First-principles data

r2SCAN+rVV10 gives InSnSbSe in R3m an In 5s contribution to N(EF) in states per eV per In atom of 0.008, an In 5p contribution to N(EF) in states per eV per In atom of 0.004, a Sn 5s contribution to N(EF) in states per eV per Sn atom of 0.052, a Sn 5p contribution to N(EF) in states per eV per Sn atom of 0.025, a Sb 5s contribution to N(EF) in states per eV per Sb atom of 0.004 and a Sb 5p contribution to N(EF) in states per eV per Sb atom of 0.012.

r2SCAN predicts that RbPb(CO₃)₂ in C2/c, monoclinic has a formation energy per atom of -1.49 eV/atom.

r2SCAN gives Sr₂RhHfO₆ in Fm3̄m, cubic (remark: metallic, and in good metals electrons carry most of the heat) a ratio of bulk modulus to shear modulus of 1.91, a speed of longitudinal sound waves of 6.59 km/s, a vt of 3.66 km/s, an average sound velocity of 4.07 km/s, a θ_Debye of 517 K and a minimum lattice contribution to the thermal conductivity of 1.4 W/m-K.

r2SCAN predicts that Ca₂Pt₂Ag in Immm, orthorhombic has an electronic density of states at the Fermi level N(EF) of 0.31 per eV per atom.

r2SCAN+rVV10 predicts that La₃ScSe₆ in Cmc2₁, orthorhombic has a principal component of the electric field gradient at the scandium site of -2.57 ×10²¹ V/m², an EFG asymmetry parameter η at the Sc site of 0.33, a magnitude of CQ(Sc) of 13.7 MHz and a highest-frequency Sc NQR line of 2.89 MHz.

r2SCAN gives Fe6CoSi in P4/mmm a volume per atom of 11.4 Å³/atom.

r2SCAN predicts that MnCoIrSn in F4̄3m, cubic has a nearest-neighbour bond length d(Co–Sn) of 2.67 Å, a nearest-neighbour bond length d(Mn–Co) of 2.67 Å and a nearest-neighbour bond length d(Mn–Ir) of 2.67 Å.

r2SCAN predicts that K₂PuO₄(O₂) in C2/m, monoclinic has a volume per atom of 18.6 Å³/atom.